Crystal & Symmetry & System & Theory & Remark & Result \\
\hline
W(110)-electrode/monoclinic HfO2(010)/W(110)-electrode structure & - & O atom (bonded to 4 Hf at 2.15 to 2.74 Å; 2.0 Å from the defect's centre; 3.9 Å into the monoclinic HfO2(010) from the electrode's outer plane) at an O vacancy (4.4 Å into the monoclinic HfO2(010) from the electrode's outer plane) in a stack & r²SCAN ΔSCF & atoms' shifts narrowly missed their lab check; one small model of the interface; a lower structure may be missing & ΔE_B(O 1s) relative to the same atom in the defect-free system 0.30 eV \\
Hf–O bond cleavage in Hf(OH)3-OHf(OH)3 (HfO2 cluster model) by HF2⁻ and NH4⁺ in aqueous solution & - & 3 additional explicit water molecules, 1 M preassociated etchant, incoming ligand binds to the metal first & r²SCAN-D4/SMD//B3LYP-D4 & this method missed its lab check; the change with temperature is unreliable; the metal has fewer neighbors than in many solids, so may react far more easily than its film; the metal may hold too few waters; ωB97M-V's barriers on metals are below measured ones; forms with a further bridge, which can be much lower, were left out & log₁₀(k_TST/s⁻¹) per bond (80 °C, [preassociated etchant] = 1 M) 5.6 \\
dissociation of adsorbed RhCl into adsorbed Rh and Cl on Rh(100) & - & - & harmonic transition-state theory on RPBE//rev-vdW-DF2 & - & log10 of the forward rate coefficient in s⁻¹ at 200 °C 8.0; log10 of the forward rate coefficient in s⁻¹ at 300 °C 8.7; log10 of the forward rate coefficient in s⁻¹ at 400 °C 9.3; log10 of the reverse rate coefficient in s⁻¹ per surface site at 300 °C, for unit coverages of the reacting species 10.1 \\
cubic NaCl & Fm-3m, #225 & under [111] uniaxial tensile stress & r2SCAN & not checked against measurements; approximate; only a few wavevectors were tested & ideal strength (true stress, limited by elastic instability) 8.24 GPa; critical engineering tensile strain ε_c for the first lattice instability 22.4 % \\